Simulation summary

Task: estimate the r2SCAN+rVV10 shifted to the HSE06 gap result for RbAlThS4 (P21/m).
Answer: long-wavelength limit of the optical refractive index n∞ 2.22, optical permittivity ε_opt 4.93, refractive index n (λ = 589 nm) 2.32, long-wavelength birefringence 0.092, birefringence value (Δn) at λ = 589 nm 0.115 and constringence 16

Task: estimate the r²SCAN result for Ti3Ni2Ir (Cmmm).
Answer: electronic density of states at the Fermi level N(EF) 0.66 per eV per atom

Task: estimate the r2SCAN+rVV10 result for RbZnScCl6 (P-31c).
Answer: electron DOS mass mde 4.6 m_0, 300 K effective density of conduction-band states NC 2.5e+20 cm⁻³, energy offset of the second conduction band from the first 0.00 eV, effective mass of a hole (m*h) 6.7 m_0, valence-band density-of-states effective mass 12 m_0 and Nv at room temperature 1e+21 cm⁻³

Q: What does r2SCAN+rVV10 give for TcPoF6 (C2/m)?
A: The valence-band density-of-states effective mass is 6.3 m_0, the Nv at room temperature is 3.9e+20 cm⁻³ and the VB1–VB2 splitting in the spin channel of the VBM is 0.03 eV.

Q: What does r²SCAN give for the 193Ir Mössbauer spectrum of La6Ir3Au (P21/m)?
A: The mean isomer shift δ with respect to metallic iridium is 3.51 mm/s.

Task: estimate the r²SCAN result for La5Ga3 (P4/ncc).
Answer: 5d-projected local density of states at the Fermi level per eV per lanthanum atom 0.83, 4f-projected local density of states at the Fermi level per eV per lanthanum atom 0.082, 4s-projected local density of states at the Fermi level per eV per gallium atom 0.023 and 4p-projected local density of states at the Fermi level per eV per gallium atom 0.39

Task: estimate the r2SCAN+rVV10 result for C17H13N3O (P-1).
Answer: volume 9.7 Å³ per atom

Q: What does r2SCAN with spin–orbit coupling give for NaCaAlSi2O7 (P21)?
A: The spin-splitting energy ΔE (VB) is 0.00 meV and the magnitude of the conduction-band spin splitting is 0.00 meV.

Q: What does r²SCAN give for Sc4NbN5 (Immm)?
A: The average Bader volume of Sc is 8.6 Å3, the average Bader volume of Nb is 11.3 Å3 and the average Bader volume of N is 13.1 Å3.

Task: estimate the r2SCAN+rVV10 result for Au3NbTe2Se2 (Cmm2).
Answer: B/G ratio 1.93, longitudinal wave velocity 2.73 km s⁻¹, transverse elastic wave velocity vt 1.51 km s⁻¹, Debye-averaged speed of sound 1.69 km s⁻¹, Debye temperature TD 165 K and κL,min 0.34 W m⁻¹ K⁻¹

Q: What does r2SCAN+rVV10 give for CuI3 (P-1)?
A: The volume is 33.8 Å³ per atom.

Q: What does r2SCAN+rVV10 give for C14H12AgN3O5 (P-1)?
A: The electron effective mass m* is 12.00 m_0.